First-principles data

1. MoI2F6 (space group Fmmm): r²SCAN width of the clear window above the lowest plasmon 1.27 eV, width of the hyperbolic range of photon energy 2.76 eV, chroma C* 2, lightness L* 65, redness a* 2, yellowness b* 0.00